According to rMS-RPBEl, RuIn₃ in P4₂/mnm (remark: doubtful: the cell isn't fully relaxed) has a calculated smallest direct gap of 0.721 eV.
At the PET-OMat-S (machine-learned potential) level, LaCd₂ in Fd-3m shows a volume of 26.6 Å³ per atom.
At the PBEsol level, La₄SiGeS₂ in I-4m2 shows a formation energy of -1.49 eV per atom.
According to PET-OMat-S+D3(BJ) (machine-learned potential), half-Heusler ZrRhSb has a volume of 20.4 Å³ per atom.
According to PBEsol, In4PNSb2 in Amm2 has a density of states within about 0.2 eV of the Fermi level of 0.313 states/eV per atom, a shear modulus (Hill average) of 12.66 GPa, a Young's modulus (Hill average) of 35.37 GPa, a Poisson's ratio (Hill average) of 0.397, a Vickers hardness (empirical estimate) of 1.912 GPa and a longitudinal speed of sound in a polycrystal of 3.560 km/s.
At the r2SCAN level, ScIn₂AlN₄ in Amm2 (remark: doubtful) shows a hole mass (harmonic mean over directions) of 1.162 m_e.
At the MACE-MPA-0+D3(BJ) (machine-learned potential) level, ZnHgWO₄ in Cc shows a volume of 15.6 Å³ per atom.
According to r2SCAN, cobalt monoboride (CoB) in Cmcm has an electron-phonon coupling constant λ of 0.183 and an electrons' mean free path at 300 K of 10.88 nm.
At the r²SCAN-L level, Cu₃Ni in I4/mmm (lattice parameters set to Cu₃Al values) shows a density of states within about 0.2 eV of the Fermi level of 0.527 states/eV per atom, a mean Fermi velocity of 4.902 10⁵ m/s and a largest spin moment on one atom of 0.000 μB.
At the r2SCAN level, RbLiCdF6 in P312 (remark: doubtful: a missing or small moment may come from starting with too little spin, or none) shows a density of states within about 0.2 eV of the Fermi level of 1.090 states/eV per atom.
At the PBEsol level, YAgSSe in Cmm2 (+2.25% axial strain in the [010] direction) shows an energy relative to the unstrained cell of 3.001 meV/atom and a uniaxial stress, positive in tension of 1.914 GPa.
According to HSE06, HfTiSi in P-62m has a formation energy of -0.83 eV per atom.
At the LDA level, TiAu₂ in I4/mmm shows a magnetic moment of 0.00 μB per atom.
At the DD-r²SCANH level, LiTaN2 in I-42d shows a calculated smallest direct gap of 3.808 eV.
According to HSE06, KTlSe₃ in Cmc2₁ has a volume of 31.2 Å³ per atom.
According to r2SCAN, BaCaS₂ in R-3m (remark: without LO-TO splitting) has a highest zone-center phonon of 250 cm⁻¹.
According to r2SCAN, SrCaHgF₆ in Imm2 has a density of 5.586 g/cm³, a mean distance to the nearest neighbour of 2.386 Å, a lattice constant a of 3.961 Å, a lattice constant b of 5.605 Å, a lattice constant c of 11.85 Å and a mean distance from Ca to its 8 nearest neighbours of 2.378 Å.
According to HSE03, Ta3Se in Pm-3n has a density of states within about 0.2 eV of the Fermi level of 0.426 states/eV per atom.
At the PBEsol level, Zr₄RuAlC₂ in P-6m2 shows a density of states within about 0.2 eV of the Fermi level of 0.616 states/eV per atom, a shear modulus (Hill average) of 85.48 GPa, a Young's modulus (Hill average) of 216.3 GPa, an elastic constant C11 of 276.0 GPa, an elastic constant C12 of 76.53 GPa and an elastic constant C13 of 104.2 GPa.
At the PBEsol level, Gd₂Ni₂Si₅Ge in Amm2 (remark: without LO-TO splitting) shows a highest zone-center phonon of 413 cm⁻¹.
According to r2SCAN, YRhAu₂ in I4/mmm has a resistivity times mean free path, ρλ (in the basal plane) of 26.48 10⁻¹⁶ Ω m² and a resistivity times mean free path, ρλ (along c) of 16.80 10⁻¹⁶ Ω m².
At the rigid-ion Morse (force field) level, Ca₃Sc₂O₆ in I4/mmm (remark: without LO-TO splitting) shows a highest zone-center phonon of 844 cm⁻¹.
According to r²SCAN+D4+SOC, HgZn₂SSe₂ in Imm2 has a volume of 23.3 Å³ per atom.
At the r2SCAN level, Ga₂STe₂ in Imm2 shows a formation energy of -0.52 eV per atom.